formula; space group; method; remark; result
hexagonal PrP3O9·3H2O; P-6, hexagonal; r²SCAN; signs depend on the cell's orientation; "electro-optic coefficient r22 0.78 pm/V; electro-optic coefficient r11 0.40 pm/V"
Heusler Ru2TiSn; Fm-3m; HSE06+SOC; -; "ni(600 K) 2.9e+17 per cm³; ni(900 K) 4.6e+18 per cm³"